Simulation summary

[r2SCAN] Y₆NiSe₃S₂ (space group C2/m, no. 12): ħω_p (intraband, unscreened) = 1.73 eV, minimum Drude plasma frequency over polarization directions = 1.60 eV, lowest plasmon energy ħω_pl = 16.64 eV, absorptance averaged over the solar spectrum in the opaque limit = 59 %, visible light transmittance of a 10 nm film = 57 %, width of the energy range where the principal components of Re ε differ in sign = 0.00 eV
[r²SCAN+rVV10] 3R-MoSeS (space group R3m): hydrostatic pressure coefficient of the energy gap = -92.9 meV/GPa, computed bandgap volume deformation potential αV = 3.66 eV, computed V(∂Eg^dir/∂V) = -0.93 eV, modulus of hydrostatic compression = 39.4 GPa
[r2SCAN] Zr₅Co₄Ni (space group P4/mmm, no. 123): enthalpy of formation = -0.31 eV per atom
[r²SCAN shifted to the HSE06 gap] Cs₃NaRe₆(CN)₆Se₈ (space group Pmn2₁, no. 31): long-wavelength refractive index = 2.35, ε∞ = 5.54, refractive index at 589 nm = 2.52, zero-frequency electronic birefringence Δn(0) = 0.011, birefringence at 589 nm = 0.012, Abbe's number = 10